According to r2SCAN+rVV10, the reaction [C8H17S]* + Ru(tmm)(CO)3 → [C8H17S]Ru(tmm)(CO)2* + CO (Ru(tmm)(CO)3 = tricarbonyl(trimethylenemethane)ruthenium) at a full inhibitor layer of 1-octanethiol (bound by OctSH → C8H17S* + ½ H2; 5.7 per nm²), less one molecule per cell, on pristine Ru(0001) (1.57 nm² cell) (remark: not checked against measurements; from a constrained structure, not a true saddle; the reference layer relaxed to a lower form; the top may be a constrained point on the way into the layer) has a transition-state energy relative to the separated reactants of 0.87 eV.